First-principles data

r2SCAN+rVV10 run on β-Si3N4(0001) with 6.0 NH2 and 6.0 NH per nm², band of the N-H stretch of hydrogen-bonded NH bonded to Hf and Si (one mode per cell) at the reacting site after the step N-H* + HfCp(NMe2)3 → N-Hf(C5H5)(NMe2)2* + HNMe2, 1.5 nm² cell (remark: such values missed their lab check in r2SCAN+rVV10; the product may have lower forms) finished: harmonic wavenumber = 3339 cm-1, harmonic wavenumber with D in place of H = 2436 cm-1